Simulation summary

At the PBE+D3(BJ) level, In$_3$AlNSb$_3$ (Pmm2, orthorhombic) (under biaxial strain of -1% in the (001) plane) shows a volume of 27.8 Å³/atom.
At the GGA-PBEsol level, the zirconium hafnium niobium nitride Zr$_2$HfNb$_2$N$_5$ (R3m, rhombohedral) shows a volume of 11.2 Å³/atom.